Calculated properties

Calculations on an interstitial O atom (Oᵢ) in zirconium disilicide (space group #63) (most stable position, O coordination: 1 Si + 1 Zr) with r2SCAN yield a minimum O-Si distance of 1.63 angstrom, a minimum O-Zr distance of 2.11 angstrom and a distance from O to the nearest ideal Si lattice site of 1.28 angstrom.